rev-vdW-DF2 with spin-orbit coupling predicts that a parallel-stacked MoSe₂-on-WSe₂ heterobilayer in the AbA BcB configuration (stacking read from the bottom up, capitals denote anions, lattice-matched by strain, electrostatically doped in a symmetric double-gate geometry, carrier temperature 300 K, ions clamped) (remark: not checked against measurements) has a fraction of carriers in layer 1 from the bottom at an electron density of 0.3×10¹³ cm⁻² of 0.42, a fraction of carriers in layer 2 from the bottom at an electron density of 0.3×10¹³ cm⁻² of 0.58, a fraction of carriers in layer 1 from the bottom at an electron density of 1×10¹³ cm⁻² of 0.42, a fraction of carriers in layer 2 from the bottom at an electron density of 1×10¹³ cm⁻² of 0.58, a fraction of carriers in layer 1 from the bottom at an electron density of 3×10¹³ cm⁻² of 0.43 and a fraction of carriers in layer 2 from the bottom at an electron density of 3×10¹³ cm⁻² of 0.57.
PBE0-D3(BJ)//ωB97X-D3(BJ) predicts that the gas-phase dissociative ionization e⁻ + InClI2 → InI2 + Cl⁺ + 2 e⁻ (remark: not checked against measurements) has a thermochemical threshold at 0 K of 16.51 eV.
r2SCAN+rVV10//rev-vdW-DF2 gives SiH adsorbed on Ir(111) (supercell area of 1.03 nm²) (remark: lies above a mixture of thinner and denser layers in rev-vdW-DF2) an integral formation energy per adsorbate at 11.6 nm⁻², SiH₄(g)/H₂(g) references of -1.60 eV and an integral formation energy per adsorbate at 13.6 nm⁻², SiH₄(g)/H₂(g) references of -1.24 eV.
PBE0-D3(BJ)/SMD//B3LYP-D4 with no outer waters gives the aqueous conversion of [La(C4H4O6)(H2O)7]⁺ (capped square antiprismatic, singlet, ligand bound by 2 carboxyl O, protonated at alcohol O ×2) to [La(C4H4O6)(H2O)6]⁺ (tricapped trigonal prismatic, singlet, ligand bound by 2 alcohol OH and 1 carboxyl O, protonated at coordinated alcohol O ×2) (balanced by liquid water; ligand, in any protonation state: L-tartrate) (remark: not checked against measurements) a ΔG° at 25 °C of -1.9 kJ/mol.
r²SCAN gives an O atom (neighbours In at 2.15 Å (which has 5 O), In at 2.18 Å (5 O), Zn at 2.20 Å (5 O), In at 2.34 Å (6 O); 6.32 Å from the defect) at an O vacancy holding one H (charge 0; as H on metal; the missing O was bonded to 3 In and 1 Zn; nearest metals Zn at 1.6 Å, In at 2.1 Å, In at 2.2 Å, In at 3.6 Å and In at 3.6 Å) in In-Ga-Zn oxide (amorphous, 4:1:1 metal atomic ratio) (remark: a learned potential made the glass; this form is never the stable one in HSE06) a site-projected s spin magnetisation (PAW sphere) of 0.006 electrons and a n_p↑ − n_p↓ within the atomic PAW sphere of 0.088 electrons.
rev-vdW-DF2 + harmonic transition-state theory predicts that hydrogen ingress at the Al/Sc-terminated (111) face of Al₃Sc (H coverage 1.1 atoms/nm², from the most stable subsurface site up to 2.15 Å deep to the most stable site at 2.15–4.3 Å depth, tunneling neglected) (remark: not checked against measurements) has a log₁₀ rate constant (s⁻¹) at 200 °C of 9.0, a log₁₀ rate constant (s⁻¹) at 300 °C of 9.7 and a log₁₀ rate constant (s⁻¹) at 400 °C of 10.2.
PBEsol on r2SCAN+rVV10 geometries gives a short-circuited W(110)/wurtzite AlN(0001)/W(110) capacitor (10-cation-layer monodomain film, abrupt interfaces, body-centered cubic tungsten strained to match) (remark: the same calculation in r2SCAN+rVV10 missed its lab check; includes any change in the interface's bonding) an n-type SBH difference between polarization states (away from minus toward the electrode) of -0.82 eV.
RPBE-D3//r2SCAN+rVV10 gives SiH₂Cl₂ adsorbate on Si(111) with a complete Si–Cl termination layer (molecularly adsorbed at 0.87 per nm²) (remark: not checked against measurements) an adsorption energy, negative when adsorption is favourable of -0.23 eV.
ωB97X-D3(BJ) predicts that gaseous Pd(OAc)2⁻ (doublet, anion of: bis(acetato)palladium) has a Pd Hirshfeld charge of 0.45 e, a Hirshfeld charge on each acetato ligand of -0.72 e, a Hirshfeld spin on Pd of 0.84 and a Hirshfeld spin population on each acetato ligand of 0.08.
r²SCAN gives Pca2₁ ZrO₂ with 6.25% Ca on cation sites, compensated by vacancies on 3.12% of O sites (zero external stress, one special quasi-random Zr₃₀Ca₂O₆₂ cell, domain-wall-free switching with interchange of the spacer and polar layers) (remark: the same calculation in r2SCAN+rVV10 missed its lab check; the polar phase is strongly distorted; includes an atom's hop to another site; real films switch at far lower fields) an intrinsic coercive field from max. dE/dP along the path, forward switching of 9.1 MV/cm and a backward-switching intrinsic E_c, from the steepest gradient of the energy–polarization path of 5.5 MV/cm.
r2SCAN+rVV10 gives ferroelectric orthorhombic (Pca2_1) Hf₀.₅Zr₀.₅O₂(001) sandwiched between short-circuited Si-terminated CoSi₂(001) electrodes (8 cation planes thick, ordered alloy, fluorite-type CoSi2 strained to fit the film, abrupt single-domain model, polarization counted from cubic fluorite, with 1 O removed for each outermost cation at its top interface, polarized toward the top interface, planes counted from the interface that the polarization points away from) (remark: not checked against measurements; the electrode is strained by up to 5.1%) a DOS(E_F) of cation plane 7 of 0.12 per eV per cation and a DOS(E_F) of cation plane 8 of 0.38 per eV per cation.
PBE0-D3(BJ)/SMD//B3LYP-D4 gives the aqueous Si(OSiH₃)₃–F + H2O reaction (Si–F cleavage assisted by H₃PO₄, cluster model of fluorinated SiO₂) (associative attack at 1 molar etchant, with 3 more water molecules included explicitly) (remark: this method missed its lab check; the change with temperature is unreliable) a log₁₀(k_TST/s⁻¹) per bond (80 °C, [etchant] = 1 M) of 0.4 and a log₁₀(k_TST/s⁻¹) per bond (160 °C, [etchant] = 1 M) of 0.6.
scalar-relativistic r2SCAN gives the Na–Cd pair (neutral atoms, isolated) (lowest electronic state identified) an energy difference ΔE between the second-lowest and lowest electronic configurations found at a separation of 2.8 Å of 0.99 eV.
r²SCAN predicts that F-doped Σ5 (310)[001] symmetric tilt grain boundary in fcc Cu (replacing Cu, 1.24 solute atoms per nm²) has a shortest F–Cu interatomic distance of 2.04 Å, a q_Bader(F solute) of -0.77 e and an extra boundary-normal displacement of the grains compared with the clean boundary (positive = expansion) of 0.00 Å.
ωB97M-V//ωB97X-D3(BJ) gives gaseous AsH(OH) (name: hydrido(hydroxo)arsenic) (remark: not checked against measurements) a vertical ionisation energy (VIE) of 8.37 eV, an adiabatic ionization energy of 8.26 eV, a vertical electron affinity EA_v of 0.61 eV, an adiabatic electron affinity (EA_a) of 0.93 eV and an anion VDE of 1.16 eV.
RPBE on r2SCAN geometries predicts that Co diffusion via vacancies in RuAl in Pm3̄m (on the Al sublattice, in a pair with one Al vacancy) (remark: not checked against measurements; the vacancy wasn't relaxed in its final electronic state) has a binding energy of the solute–vacancy pair (positive values mean binding) of 0.07 eV.
rev-vdW-DF2//r2SCAN+rVV10 predicts that Ta(NMe2)5 adsorbed on bare α-quartz SiO2(0001), closed by siloxane bridges (molecularly adsorbed at 0.70 per nm²) (remark: not checked against measurements) has an adsorption energy, negative when adsorption is favourable of -0.58 eV.
r2SCAN-D4//ωB97X-D3(BJ) predicts that the gas-phase dissociative electron attachment e⁻ + SnH(OMe)2 → Sn(OMe)2 + H⁻ (remark: not checked against measurements) has a thermochemical threshold at 0 K of 0.34 eV.
optB88-vdW//rev-vdW-DF2 predicts that WO(OH)Cl₂* + H* → WOCl₂* + H₂O* on Si-terminated tetragonal WSi₂(112) (remark: the same calculation in rev-vdW-DF2 missed its lab check; the surface itself rearranges; the saddle is only one stage's, and another may be higher; DFT didn't follow the whole path) has a transition-state energy relative to the separately adsorbed reactants of 2.14 eV.
harmonic transition-state theory on RPBE//rev-vdW-DF2 gives Al(C₂H₅)₃I(a) + Cu(a) → Al(C₂H₅)₂I(a) + Cu(C₂H₅)(a) on θ-CuAl₂(001) (Al-terminated) (remark: the saddle is only one stage's, and another may be higher; DFT didn't follow the whole path; further bonds break past the saddle) a log10(k_rev/s⁻¹) at 300 °C, per site at unit coverages of 2.0.
optB88-vdW//rev-vdW-DF2 gives CH₃C(CH₂)NC(CH₃)NC(CH₂)CH₃* decomposition to CH₃C(CH₂)NC(CH₃)NCCH₃* + CH₂* on an Ni-terminated δ-Ni₂Si(100) slab with axes labelled so that b < a < c (remark: not checked against measurements) a ΔE of reaction with adsorbates at infinite separation of 1.23 eV.
optB88-vdW//rev-vdW-DF2 gives cyclo[C(CHCH₂)CHCHCHCHCH]_ad + O_ad → cyclo[C(CHCH)CHCHCHCHCH]_ad + OH_ad on the (101̄5) surface of Ru (remark: not checked against measurements) a ΔE of reaction with adsorbates at infinite separation of 0.37 eV.
HSE06 predicts that an O interstitial defect in 4H-SiC (ground-state structure at each charge state q) (remark: not checked against measurements) has a (0/2-) thermodynamic transition level above the valence band edge of 2.49 eV, a pressure coefficient of the (0/-2) charge transition level with respect to the valence band edge of 1 meV/GPa and a ∂(E_CBM − ε(0/-2))/∂P of 1 meV/GPa.
PBEsol + a Boltzmann-Landauer line model gives a polycrystalline fluorite NiSi2 interconnect line with a 2 nm nonconducting liner (trench twice as deep as wide, 295 K, diffuse walls, grains as long as the conductor is wide) (remark: not checked against measurements; some of the line model's inputs missed their lab checks; the grain boundaries' resistance may not be converged) a line resistance per unit length at 10 nm trench width of 7350 Ω/μm, a line resistance per unit length at 15 nm trench width of 1580 Ω/μm, a line resistance per unit length at 20 nm trench width of 606 Ω/μm and a line resistance per unit length at 50 nm trench width of 44.0 Ω/μm.